Simulation summary

- gaseous SiOBr2, name: dibromooxosilicon: ωB97X-D3(BJ) harmonic wavenumber (mode 1 of 6 in ascending order) 131 cm-1, harmonic wavenumber (mode 2 of 6 in ascending order) 234 cm-1, harmonic wavenumber (mode 3 of 6 in ascending order) 272 cm-1, harmonic wavenumber (mode 4 of 6 in ascending order) 379 cm-1, harmonic wavenumber (mode 5 of 6 in ascending order) 546 cm-1, harmonic wavenumber (mode 6 of 6 in ascending order) 1290 cm-1
- cubic BP, Mo interstitial (Mo_i): HSE06 (remark: a lower state may be missing; less sure for a partly filled d or f shell; this method missed its lab check) transition level above valence band (+1/0) 0.69 eV, transition level below conduction band (+1/0) 1.27 eV
- first transition state in the aqueous oxidation of the Si-H bond of Si(OH)F2-H by H2O2, 3 further explicit waters, etchant at 1 mol/L, multistep oxidation; at this point: Si-O forms and H transfer: B3LYP-D4/C-PCM Si-H distance (bond to the leaving group) 1.457 Å, magnitude of the imaginary frequency 111 cm-1, Si-O distance (forming bond) 2.302 Å, angle between the forming bond and the bond to the leaving group 76 degrees
- bulk ZnF2 (P42/mnm), etch reaction ZnF2(s) + 2 HCOOH(g) → Zn(HCOO)2(g) + 2 HF(g): HSE06-D3(BJ)//r2SCAN+rVV10 (remark: only r2SCAN+rVV10 has a lab check's verdict) overall reaction energy per atom removed 2.07 eV
- gaseous IrClBr, name: bromochloroiridium: ωB97M-V//ωB97X-D3(BJ) (remark: not checked against measurements) vertical ionization energy 9.93 eV, vertical electron affinity 2.96 eV, adiabatic electron affinity 3.11 eV, anion vertical detachment energy 3.21 eV
- amorphous In-Ga-Zn oxide (In:Ga:Zn = 2:3:1), O atom (bonded to 2 In and 1 Ga; 3.10 Å from the defect) at interstitial H (charge -1; as a hydroxyl; nearest metals Ga at 2.5 Å, Ga at 2.7 Å, In at 2.8 Å, In at 3.0 Å and Ga at 3.2 Å): r2SCAN (remark: not checked against measurements; a learned potential made the glass; it may ionize in a larger cell; metals trap two of the electrons, and in HSE06 such forms are almost never as stable as charge +1; without the cell's charged background, about 0.2 eV higher per unit of positive charge; with the core hole its sign may differ) initial-state O 1s binding-energy shift (relative to its element's mean in the defect-free film) -0.28 eV, initial-state O 1s binding-energy shift (relative to the same atom without the defect) -0.06 eV
- gas-phase reaction Ga(tBu)3 + H2O → Ga(tBu)2(OH) + isobutane: transition-state theory on ωB97M-V//PBE0-D3(BJ) (remark: not checked against measurements; the barrier from the reactants' complex may be much higher) log10 of the rate per molecule in s⁻¹ under 100 Pa of the co-reactant (200 °C) -2.5, log10 of the rate per molecule in s⁻¹ under 100 Pa of the co-reactant (300 °C) -1.6, log10 of the rate per molecule in s⁻¹ under 100 Pa of the co-reactant (400 °C) -1.0
- layer of adsorbed (CH3)3CN on silicon-terminated Mo5Si3 (110), slab cell with a surface area of 1.68 nm²: rev-vdW-DF2 work function (0.6 per nm²) 4.57 eV, mean Bader charge per adsorbate (0.6 per nm²) -1.16 e, work function (1.2 per nm²) 4.26 eV, mean Bader charge per adsorbate (1.2 per nm²) -1.17 e, work function (1.8 per nm²) 3.99 eV, mean Bader charge per adsorbate (1.8 per nm²) -1.18 e
- ferroelectric orthorhombic HfO2, H–H defect pair (H_i–H_i), charge +1, spin 1/2, about C1 symmetry, nucleus: Hf with 7 O at 2.03 to 2.27 Å, 4.65 Å from the atom with the most spin: PBEsol on HSE06 geometries (remark: hardly checked against measurements for such a metal; this charge is never the stable one; the electron may be partly the host's own; the orbital term is left out, and may be large; the isotropic part lacks core polarization) isotropic ¹⁷⁷Hf hyperfine coupling a 23.5 MHz, axial ¹⁷⁷Hf hyperfine coupling b (A∥ = a + 2b) 0.81 MHz
- amorphous Al2O3/InGaZn4O7 bilayer with both layers amorphous, IF2: HSE06 (remark: one small model of the interface; this method missed its lab check) valence band offset (VBM of amorphous InGaZn4O7 less that of amorphous Al2O3) 0.10 eV, conduction band offset (CBM of amorphous Al2O3 less that of amorphous InGaZn4O7) 2.86 eV
- F-doped silicon oxide (SiOF) with 7 at.% F (amorphous Si36F8O68 model), one HCl molecule, TS geometry at one supercell's bottleneck, ringed by 7 Si and 7 O atoms and centred 2.02 Å from the nearest atom of the empty host, with a closest H–O contact of 1.80 Å: r2SCAN+rVV10 (remark: the glass is a bond-switching model) Bader charge of the molecule -0.01 e, bond length in the molecule 1.291 Å, largest displacement of an atom of the glass 0.78 Å, strain energy of the glass 0.56 eV
- SiMe3(NMe2) adsorbed on diamond(100)-(2×1), with one H on each dimer atom, coverage 0.99 per nm², intact: r2SCAN+rVV10 net Bader charge on the adsorbate -0.01 e, vacuum level shift on adsorption -0.12 eV
- gas-phase protolysis Rh(MeCp)(chd) + HCl → Rh(chd)Cl + MeCpH, MeCpH: 1-methylcyclopentadiene, chd: 1,3-cyclohexadiene: ωB97X-D3(BJ) reaction entropy at 298 K and 1 bar 51.9 J/(mol K), zero-point contribution to the reaction enthalpy 8.0 kJ/mol
- atomic P adsorbed on Si-terminated IrSi(011) (axes b < a < c): optB88-vdW//rev-vdW-DF2 (remark: the same calculation in rev-vdW-DF2 missed its lab check) formation energy (against PH3(g) and H2(g)) -0.62 eV
- HfO2 with the monoclinic P21/c structure and dual cation substitution by Sc (9.38%) and P (9.38%), zero stress, one Hf26Sc3P3O64 special quasirandom structure (SQS): r2SCAN+rVV10 monoclinic angle 99.7 degrees, volume per cation site 34.09 Å³
- the W adatom on bcc W(111), ideal cut: RPBE (remark: not checked against measurements; this ideal face wouldn't be stable in equilibrium) formation energy (against the bulk) 0.15 eV
- amorphous In-Ga-O with In:Ga = 3:1, In atom (bonded to 6 O; 3.42 Å from the defect) at an O vacancy holding one H (charge +1; as H on metal; the missing O was bonded to 4 In; nearest metals In at 2.0 Å, In at 2.4 Å, In at 2.5 Å, In at 2.6 Å and In at 3.2 Å): r2SCAN (remark: not checked against measurements; a learned potential made the glass; without the cell's charged background, about 0.2 eV higher per unit of positive charge; with the core hole its sign may differ) initial-state In 1s binding-energy shift (relative to its element's mean in the defect-free film) -0.42 eV, initial-state In 1s binding-energy shift (relative to the same atom without the defect) -0.06 eV
- free-standing pentagonal PdSe2 ML with Ag on one Pd site: r2SCAN+rVV10 (remark: such values missed their lab check) transition level above valence band (+1/0) 0.16 eV, transition level below conduction band (+1/0) 1.45 eV, transition level relative to the vacuum level (+1/0) -5.46 eV, transition level above valence band (0/-1) 1.48 eV, transition level below conduction band (0/-1) 0.13 eV, transition level relative to the vacuum level (0/-1) -4.14 eV
- hcp Ru (P63/mmc), interstitial N, in the lowest form on its migration path: RPBE (remark: a rival form or path lies close; the same calculation in PBEsol missed its lab check) relaxation volume 8.2 Å³
- electron-induced loss of a singly charged fluorine cation from gas-phase WF2(OH) leaving neutral WF(OH) and 2 free electrons: CCSD(T)//ωB97X-D3(BJ) (remark: not checked against measurements; a ground state's spin is unsure) thermochemical threshold energy at 0 K 22.59 eV
- Ni3Al (Pm-3m), interstitial C, most stable site, C next to 6 Ni: r2SCAN (remark: run without spin, though r2SCAN would give the crystal moments) shortest C-Ni distance 1.84 Å, distance of C from the nearest ideal Ni site 1.76 Å
- interstitial H atom in the vicinity of the a-Al2O3/a-In3GaZn2O8 interface, 3.3 Å inside a-In3GaZn2O8 from interface 2, coordinated by 1 O (q = +1) or by 1 In and 1 Zn (q = -1): TASK (remark: one site in one model; shallow levels aren't counted) stable charge with the Fermi level at the VBM of amorphous In3GaZn2O8 1 e, stable charge with the Fermi level at the CBM of amorphous In3GaZn2O8 -1 e
- Co adatom on free-standing 1H-WS2 monolayer with a WS_6 vacancy, one W removed with all six nearest S, at the site where it adsorbs: r2SCAN+rVV10 (remark: this method missed its lab check) distance from the sheet's mid-plane 0.00 Å
- amorphous Al2O3 with 7.2 OH groups/nm², N atom (bonded to 2 C and Si, and to Al of the surface) of intact adsorbed SiMe3(NMe2), adsorbed at a surface density of 0.90 × 10¹⁴ per cm²: PBEsol ΔSCF on r2SCAN+rVV10 geometries (remark: not checked against measurements; one small patch, and a learned potential made the glass; the surface is metastable, as it has a lower form) core-level N 1s binding-energy shift (relative to N bonded to 2 C and Si in gaseous SiMe3(NMe2)) 1.08 eV